Calculated properties

## In2Sr3O5Se (space group P4/mmm)
SevenNet-0 (machine-learned potential) results
lowest zone-center optical phonon frequency (negative if imaginary): -90.20 cm-1

## SnHg2S2Te (space group I4/mmm)
PET-MAD-S 1.6 (machine-learned potential) results
lowest zone-center optical phonon frequency (negative if imaginary): -72.31 cm-1

## CuPd2Pt (space group P4/mmm)
PET-MAD-S 1.6 (machine-learned potential) results
lowest zone-center optical phonon frequency (negative if imaginary): 126.4 cm-1

## Zn2Hg2CdS5 (space group R3m)
PET-OMAD-S (machine-learned potential) results
lowest zone-center optical phonon frequency (negative if imaginary): 20.38 cm-1

## SnPb4S2Se3 (space group R-3m)
PET-OMat-S (machine-learned potential) results
lowest zone-center optical phonon frequency (negative if imaginary): 20.57 cm-1

## InB4PSb4 (space group I-4)
MACE-MPA-0 (machine-learned potential) results
lowest zone-center optical phonon frequency (negative if imaginary): 65.44 cm-1

## CoTi5 (space group P4/mmm)
PBEsol results
lowest zone-center optical phonon frequency (negative if imaginary): 99.67 cm-1

## La4SSe5 (space group Immm)
PET-OMAD-S (machine-learned potential) results
lowest zone-center optical phonon frequency (negative if imaginary): -30.01 cm-1

## AuCdSb (space group P63mc)
MACE-MPA-0 (machine-learned potential) results
lowest zone-center optical phonon frequency (negative if imaginary): 37.37 cm-1

## TaTi3C3 (space group Cmcm)
GFN1-xTB (tight binding) results
lowest zone-center optical phonon frequency (negative if imaginary): 129.6 cm-1

## SbAs3Se6 (space group P21/m)
PET-OMAD-S+D3(BJ) (machine-learned potential) results
lowest zone-center optical phonon frequency (negative if imaginary): 27.62 cm-1

## C18H10F3NO6S4 (space group P-1), at 3 GPa
PET-OMat-S+D3(BJ) (machine-learned potential) results
lowest zone-center optical phonon frequency (negative if imaginary): 37.95 cm-1

## Sc2Ca3O6 (space group I4/mmm)
MACE-MPA-0+D3(BJ) (machine-learned potential) results
lowest zone-center optical phonon frequency (negative if imaginary): -108.5 cm-1

## VNO2Cl6 (space group Cmmm)
MACE-MPA-0+D3(BJ) (machine-learned potential) results
lowest zone-center optical phonon frequency (negative if imaginary): -394.9 cm-1

## Cu4Ni5Ir (space group P4/mmm)
PET-OMat-S (machine-learned potential) results
lowest zone-center optical phonon frequency (negative if imaginary): 57.10 cm-1

## ZrPt5Ag2 (space group I4/mmm)
SevenNet-l3i5 (machine-learned potential) results
lowest zone-center optical phonon frequency (negative if imaginary): 67.62 cm-1

## Nb3Ta4 (space group P6/mmm)
PBEsol results
lowest zone-center optical phonon frequency (negative if imaginary): 75.02 cm-1

## Mg2CdS2Se (space group R3m)
PBEsol results
lowest zone-center optical phonon frequency (negative if imaginary): 43.66 cm-1
one-third of the trace of the high-frequency dielectric tensor: 5.066
direction-averaged n(0): 2.251

## SrAl2As2 (space group R-3m)
SevenNet-l3i5 (machine-learned potential) results
lowest zone-center optical phonon frequency (negative if imaginary): 68.46 cm-1

## Pt3Ta (space group Pm-3m)
PBEsol results
lowest zone-center optical phonon frequency (negative if imaginary): 103.9 cm-1

## In4Al3PAs6 (space group R3m)
SevenNet-0 (machine-learned potential) results
lowest zone-center optical phonon frequency (negative if imaginary): 25.02 cm-1

## CoNi2Mn (space group I4/mmm)
MEAM (force field) results
lowest zone-center optical phonon frequency (negative if imaginary): 197.3 cm-1

## SnAuCo2 (space group P4/mmm), -1% (100) biaxial strain
PBEsol results
lowest zone-center optical phonon frequency (negative if imaginary): 92.62 cm-1

## C18H12N2O2 (space group C2)
rVV10 results
remark: doubtful: the cell isn't fully relaxed
lowest zone-center optical phonon frequency (negative if imaginary): 52.30 cm-1